When the reaction As-As + H2 → As-H + H-As of one molecule with one As-As bond in amorphous As2Se3 (at one 2.54 Å bond picked for a low product, with the attacked As bonded to 2 Se and 1 As, and the leaving As to 2 Se and 1 As at angles of 84° and 114° to the bond, with the molecule beside it, before it reacts) is calculated with r2SCAN+rVV10 (remark: a learned potential made the glass), the separation between the attacked As and the departing As is 2.54 Å, the distance between the attacked As and the attacking H of the molecule is 5.72 Å, the attacking hydrogen–transferred hydrogen separation is 0.75 Å and the As(leaving)–H(transferred) distance is 5.10 Å.